First-principles data

compound  symmetry  theory  result  experiment
3R-tungsten(IV) selenide  R3m, rhombohedral  rVV10  theoretical density 8.848 g/cm^3; mean nearest-neighbour distance 2.574 Å; unit-cell parameter a 3.355 Å; cell parameter along the c axis 19.74 Å; average Se-site bond length (3 nearest neighbors) 2.574 Å  WSe2 (hexagonal, P63/mmc): density 9 g/cm³
CuCd  Pm-3m, cubic  GGA-PBEsol  theoretical density 9.569 g/cm^3; mean nearest-neighbour distance 2.707 Å; unit-cell parameter a 3.126 Å; average Cd-site bond length (8 nearest neighbors) 2.707 Å  -
EuBaTi2O6  P4/mmm  GGA-PBEsol  theoretical density 6.578 g/cm^3; mean nearest-neighbour distance 2.111 Å; unit-cell parameter a 3.933 Å; cell parameter along the c axis 7.849 Å; average Ba-site bond length (12 nearest neighbors) 2.832 Å  -
SnSi11  P3m1, trigonal  r²SCAN  theoretical density 2.797 g/cm^3; mean nearest-neighbour distance 2.378 Å; unit-cell parameter a 3.890 Å; cell parameter along the c axis 19.37 Å; average Sn-site bond length (4 nearest neighbors) 2.517 Å  -